Calculated properties

ordered Hf0.2Zr0.8S0.6Se1.4 in P3m1, No. 156 by r2SCAN+rVV10 → energy of formation -1.7 eV per atom
K3AgZn2Se4 in Cm by DFT (PBEsol) (remark: doubtful) → hole mass (harmonic mean over directions) 6.248 m_e
PdNiGeSi in Pmn21, No. 31 by DFT-LDA (remark: doubtful: it includes the strain energy of another functional's geometry) → energy of formation -0.5 eV per atom
kesterite Cu2ZnGeS4 in I-4, -3% biaxial strain in the (110) plane by MACE-MPA-0+D3(BJ) (machine-learned potential) → energy relative to the unstrained cell 14.31 meV/atom, mean in-plane stress, positive in tension -4.115 GPa